Q: What does r2SCAN+rVV10 give for a (100)-oriented CuTi2H2 surface (I4/mmm) (9.3 Å thick layer)?
A: The surface energy is 2.16 J m-2.

Task: estimate the GGA-PBEsol result for a film, in (11-20) orientation, of ZnCu2PdY4 (≈7-Å-thick layer, film plane {110} in the underlying cubic frame, outermost Cu exchanged for Li).
Answer: degree of spin polarisation around EF 12.91 % and largest local magnetic moment (spin contribution) 0.086 Bohr magnetons

Q: What does PBEsol+DMFT give for AlInV2O8 (C2/m)?
A: The largest screened d-shell local moment in the paramagnetic phase is 0.057 Bohr magnetons and the largest instantaneous d-shell magnetic moment is 1.474 Bohr magnetons.

Q: What does GGA-PBEsol give for ZnGa4As4S (R3m)?
A: The formation energy is -0.40 eV per atom.

Task: estimate the GGA-PBEsol result for a (001)-oriented Zn2Ti3N surface (P4132) (6.8 Å thick layer).
Answer: vacuum work function 3.78 eV

Q: What does HSE give for a bismuth dopant on a mercury site (Bi_Hg) in HgK2SiTe4 (I-42m) (site fraction 1/4)?
A: The calculated largest eigenvalue gap in the neighborhood of the Fermi level is 1.453 eV and the calculated energy of the lowest unoccupied state relative to the highest occupied state is 0.000 eV.

Q: What does MS-B86bl give for Pd2Ru6Cr (Immm) (remark: doubtful: it includes the strain energy of another functional's geometry)?
A: The formation energy is 0.14 eV per atom.

Task: estimate the HSE result for the neutral oxygen vacancy (V_O) (next to 1 Bi, 1 In and 1 Ir) in BiIn2IrO8 (Cmmm) (calculated in a cell of 24 atoms) (remark: not the ground state).
Answer: calculated energy of the lowest unoccupied state relative to the highest occupied state 1.129 eV, total magnetic moment per cell 4 Bohr magnetons and largest local magnetic moment (spin contribution) 1.000 Bohr magnetons

Q: What does r2SCANh give for Cu4C4N4TeSeS2 (Cm) (remark: doubtful: it includes the strain energy of another functional's geometry)?
A: The alloy formation enthalpy from the Pm parent compounds Cu2C2N2SeS and Cu2C2N2TeS is 1.436 meV per atom.

Task: estimate the r²SCAN result for Sn3Ni (P63/m).
Answer: N(E) within ~0.2 eV of EF 0.362 states/eV per atom

Task: estimate the r²SCAN result for a (110)-oriented Mo5Nb4Ta surface (P4/mmm) (9.0 Å thick layer).
Answer: surface energy 2.75 J m-2

Task: estimate the r2SCAN+D3(BJ)-ATM result for a (11-20)-oriented Rh2SrO6 surface (P-31m) (10.4 Å thick layer).
Answer: magnetic moment 0.22 μB/atom

Q: What does LDA give for a tin dopant on a zinc site (Sn_Zn) (site 3 of 4) in Zn8RhMg3 (R3m) (3.12% Sn substitution)?
A: The N(E) within ~0.4 eV of EF is 0.247 states/eV per atom.

Task: estimate the SOGGA result for the neutral titanium vacancy (V_Ti) (next to 6 Al, 6 Pd and 2 Ti) in Al2Pd2Ti3 (R-3m) (calculated in a cell of 28 atoms).
Answer: N(E) within ~0.4 eV of EF 0.843 states/eV per atom, degree of spin polarisation around EF 10.21 %, total magnetic moment per cell 7.907 Bohr magnetons and largest local magnetic moment (spin contribution) 0.976 Bohr magnetons

Task: estimate the r²SCAN result for Bi4PtNiRu2Ti4 (I-4).
Answer: atomic volume 20.0 Å3/atom

Q: What does HSE give for a germanium dopant on a phosphorus site (Ge_P) in Al2GaPSb2 (Cm) (site fraction 1/6)?
A: The calculated largest eigenvalue gap in the neighborhood of the Fermi level is 1.234 eV and the calculated energy of the lowest unoccupied state relative to the highest occupied state is 0.000 eV.

Task: estimate the GGA-PBEsol result for a hydrogen dopant on an oxygen site (H_O) (4-fold site) in hexagonal gadolinium oxide (site fraction 1/18).
Answer: total magnetic moment per cell 83 Bohr magnetons and largest local magnetic moment (spin contribution) 6.804 Bohr magnetons

Task: estimate the AM05 result for Ni8Cu (I4/mmm).
Answer: N(E) within ~0.4 eV of EF 1.545 states/eV per atom, degree of spin polarisation around EF -61.49 % and largest local magnetic moment (spin contribution) 0.585 Bohr magnetons

Task: estimate the BEEF-vdW result for CuGaAl (P4/nmm).
Answer: N(E) within ~0.2 eV of EF 0.287 states/eV per atom

Task: estimate the r2SCAN+D3(BJ) result for a two-dimensional crystal of HfTeSe4.
Answer: calculated largest eigenvalue gap in the neighborhood of the Fermi level 1.241 eV and calculated energy of the lowest unoccupied state relative to the highest occupied state 1.241 eV

Q: What does SevenNet-l3i5 (machine-learned potential) give for V2MgCa2O8 (R-3m) (remark: doubtful: the cell and its end members may not have kept one structure)?
A: The alloy formation enthalpy from the R-3m parent compounds Ca3V2O8 and Mg3V2O8 is 51.55 meV per atom.

Q: What does HISS give for a (100)-oriented GaRh2BaAs surface (I4mm) (8.4 Å thick layer) (remark: doubtful: it includes the strain energy of another functional's geometry)?
A: The surface energy is 1.11 J m-2.

Q: What does DD-r2SCANH give for a chromium dopant on a molybdenum site (Cr_Mo) in scheelite-type strontium molybdate (site fraction 1/4)?
A: The calculated largest eigenvalue gap in the neighborhood of the Fermi level is 5.885 eV and the calculated energy of the lowest unoccupied state relative to the highest occupied state is 5.885 eV.

Q: What does GGA-PBEsol give for a neutral hydrogen interstitial (H_i) in CrSrLiF6 (P312) (calculated in a cell of 27 atoms)?
A: The total magnetic moment per cell is 10 Bohr magnetons.

In experiments on Ta (Im-3m), the band gap is 0 eV (a metal, no gap).
Q: What does r2SCAN+D3(BJ)-ATM+SOC give for Ta (Im-3m)?
A: The calculated bandgap is 0.00 eV.

Task: estimate the MACE-MPA-0 (machine-learned potential) result for Cu2Ag6Fe (Fmmm).
Answer: Debye temperature from elastic constants 243.6 K

Task: estimate the HSE result for the neutral tellurium vacancy (V_Te) (site 2 of 3) in Zn5MgS3Te3 (P3m1) (36-atom supercell, elemental reference states) (remark: doubtful: it includes the strain energy of another functional's geometry).
Answer: formation energy E_f 2.87 eV

Task: estimate the WC result for a (11-20)-oriented VTiC2 surface (P63/mmc) (7.4 Å thick layer).
Answer: N(E) within ~0.2 eV of EF 0.527 states/eV per atom, degree of spin polarisation around EF 49.15 % and largest local magnetic moment (spin contribution) 1.113 Bohr magnetons

Task: estimate the EAM (force field) result for Pd4W (I4/m).
Answer: bulk modulus B 159 GPa

Task: estimate the HSE result for Sr substituting for Eu in EuLaI4 (C2/c) (1 in 4) (remark: doubtful: it includes the strain energy of another functional's geometry).
Answer: energy of substitution -0.11 eV

Q: What does HSEsol give for a (100)-oriented surface of Ca2Pb (dicalcium plumbide) (Pnma) (7.4 Å thick layer) (remark: doubtful: it includes the strain energy of another functional's geometry)?
A: The surface energy is 0.68 J m-2.

Q: What does GGA-PBEsol give for a (10-10)-oriented Ir3HfCa2 surface (P63/mmc) (4.9 Å thick layer)?
A: The surface energy is 1.48 J m-2.